First-principles data

the first transition state in the aqueous cleavage of the Al-O bond of Al(OH)2(H2O)-OSi(OH)3 (a cluster model of a silicate of Al) by HBr, 3 further explicit waters, etchant at 1 mol/L, its parts already together, a path on which the metal first binds the new group; at this point: Al-Br forms and 3 H transfers by ωB97M-V/SMD//B3LYP-D4 → Wiberg bond order (WBO) of the aluminum–oxygen bond to the leaving group 0.39, IAO partial charge of the central Al 1.39 e, q$_{IAO}$(leaving O) -0.95 e, WBI of the forming Al–Br bond 0.49
aqueous [C2H8AlO8]⁺ (SMILES O=C1[O][Al+:1](<-[OH2])(<-[OH2])(<-[OH2])(<-[OH2:2])[O]C1=O, between its mapped atoms), before any attack by ωB97M-V/SMD//B3LYP-D4 → Wiberg bond order (WBO) of the aluminum–oxygen bond to the leaving group 0.36, IAO partial charge of the central Al 1.53 e, q$_{IAO}$(leaving O) -0.69 e, orbital energy of the HOMO -10.203 eV, lowest virtual orbital energy ε$_L$ (possibly a diffuse state) 0.404 eV
second transition state for Al–O bond cleavage in Al(OH)F(H$_2$O)-OAl(OH)$_2$(H$_2$O) (Al$_2$O$_3$ cluster model) by HCl in aqueous solution, 3 further explicit waters, etchant at 1 mol/L, its parts already together, a path on which the metal first binds the new group; at this point: Al-O breaks by ωB97M-V/SMD//B3LYP-D4 → Wiberg bond order (WBO) of the aluminum–oxygen bond to the leaving group 0.06, IAO partial charge of the central Al 1.40 e, q$_{IAO}$(leaving O) -0.97 e
third intermediate in the aqueous cleavage of the Al-O bond of Al(OH)2(H2O)-OSi(OH)3 (a cluster model of a silicate of Al) by oxalic acid, 3 further explicit waters, etchant at 1 mol/L, a path on which the metal first binds the new group; at this point: with the bond whole and a new group other than water on the metal by ωB97M-V/SMD//B3LYP-D4 → Wiberg bond order (WBO) of the aluminum–oxygen bond to the leaving group 0.33, IAO partial charge of the central Al 1.46 e, q$_{IAO}$(leaving O) -0.87 e
the transition state in the aqueous cleavage of the Al-O bond of Al(OH)F(H2O)-OAl(OH)2(H2O) (a cluster model of Al2O3) by acid hydrolysis with H3O⁺, 3 further explicit waters, etchant at 1 mol/L, hydrolysis; at this point: Al-O breaks by ωB97M-V/SMD//B3LYP-D4 → Wiberg bond order (WBO) of the aluminum–oxygen bond to the leaving group 0.09, IAO partial charge of the central Al 1.57 e, q$_{IAO}$(leaving O) -0.90 e
second transition state in the aqueous cleavage of the Al-O bond of Al(OH)F(H2O)-OAl(OH)2(H2O) (a cluster model of Al2O3) by H2O2 (keeping its O-O bond), 3 further explicit waters, etchant at 1 mol/L, a path on which the metal first binds the new group; at this point: 3 H transfers by ωB97M-V/SMD//B3LYP-D4 → Wiberg bond order (WBO) of the aluminum–oxygen bond to the leaving group 0.36, IAO partial charge of the central Al 1.47 e, q$_{IAO}$(leaving O) -0.89 e
first intermediate in the aqueous cleavage of the Al-O bond of Al(OH)2(H2O)-OAl(OH)2(H2O) (a cluster model of Al2O3) by oxalic acid, 3 further explicit waters, etchant at 1 mol/L, a path on which the metal first binds the new group; at this point: with the bond whole and a new group other than water on the metal by ωB97M-V/SMD//B3LYP-D4 → Wiberg bond order (WBO) of the aluminum–oxygen bond to the leaving group 0.40, IAO partial charge of the central Al 1.57 e, q$_{IAO}$(leaving O) -0.89 e
first transition state in the aqueous cleavage of the Al-O bond of Al(OH)2(H2O)-OSi(OH)3 (a cluster model of a silicate of Al) by HO2⁻ (keeping its O-O bond), 3 further explicit waters, etchant at 1 mol/L, a path on which the metal first binds the new group; at this point: Al-O forms and 2 H transfers by ωB97M-V/SMD//B3LYP-D4 → Wiberg bond order (WBO) of the aluminum–oxygen bond to the leaving group 0.52, IAO partial charge of the central Al 1.47 e, q$_{IAO}$(leaving O) -1.06 e, WBI of the forming Al–O bond 0.26
first intermediate for Al-O bond breaking with aqueous HF$_2$⁻ as the etching species (Al$_2$O$_3$ represented by the AlF$_2$(H$_2$O)-OAl(OH)$_2$(H$_2$O) cluster), 3 further explicit waters, etchant at 1 mol/L, a path on which the metal first binds the new group; at this point: with the bond whole and a new group other than water on the metal by ωB97M-V/SMD//B3LYP-D4 → Wiberg bond order (WBO) of the aluminum–oxygen bond to the leaving group 0.34, IAO partial charge of the central Al 1.51 e, q$_{IAO}$(leaving O) -0.89 e
TS1 structure for attack of NH$_3$ on Al(OH)$_2$(H$_2$O)-OAl(OH)$_2$(H$_2$O) (a molecular model of Al$_2$O$_3$) leading to Al–O cleavage in water, 3 further explicit waters, etchant at 1 mol/L, a path on which the metal first binds the new group; at this point: Al-N forms by ωB97M-V/SMD//B3LYP-D4 → Wiberg bond order (WBO) of the aluminum–oxygen bond to the leaving group 0.43, IAO partial charge of the central Al 1.53 e, q$_{IAO}$(leaving O) -0.90 e, WBI of the forming Al–N bond 0.13
third transition state in the aqueous cleavage of the Al-O bond of Al(OH)F(H2O)-OAl(OH)2(H2O) (a cluster model of Al2O3) by H2O2 (keeping its O-O bond), 3 further explicit waters, etchant at 1 mol/L, a path on which the metal first binds the new group; at this point: Al-O breaks by ωB97M-V/SMD//B3LYP-D4 → Wiberg bond order (WBO) of the aluminum–oxygen bond to the leaving group 0.08, IAO partial charge of the central Al 1.52 e, q$_{IAO}$(leaving O) -0.91 e
the first transition state in the aqueous cleavage of the Al-O bond of Al(OH)2(H2O)-OSi(OH)3 (a cluster model of a silicate of Al) by HCl, 3 further explicit waters, etchant at 1 mol/L, its parts already together, a path on which the metal first binds the new group; at this point: Al-Cl forms by ωB97M-V/SMD//B3LYP-D4 → Wiberg bond order (WBO) of the aluminum–oxygen bond to the leaving group 0.58, IAO partial charge of the central Al 1.48 e, q$_{IAO}$(leaving O) -1.07 e, WBI of the forming Al–Cl bond 0.26
the third transition state in the aqueous cleavage of the Al-O bond of Al(OH)2(H2O)-OSi(OH)3 (a cluster model of a silicate of Al) by H2PO4⁻, 3 further explicit waters, etchant at 1 mol/L, a path on which the metal first binds the new group; at this point: Al-O breaks by ωB97M-V/SMD//B3LYP-D4 → Wiberg bond order (WBO) of the aluminum–oxygen bond to the leaving group 0.14, IAO partial charge of the central Al 1.51 e, q$_{IAO}$(leaving O) -0.89 e